- a-InGaZnO$_4$ (low density, 4.75 g/cc), Zn atom (neighbours O at 1.89, 1.90 and 2.04 Å; nearest metal In at 2.83 Å; 1.87 Å from the defect) at an O vacancy (charge +1; the missing O was bonded to 1 In, 1 Ga and 1 Zn; nearest metals Zn at 1.9 Å, In at 2.1 Å, Ga at 2.1 Å, Ga at 3.1 Å and Zn at 3.7 Å): r2SCAN (remark: a learned potential made the glass; this form is never the stable one in HSE06) net s spin on the atom (in its PAW sphere) 0.015 electrons, net p spin on the atom (in its PAW sphere) 0.020 electrons, net d spin on the atom (in its PAW sphere) 0.014 electrons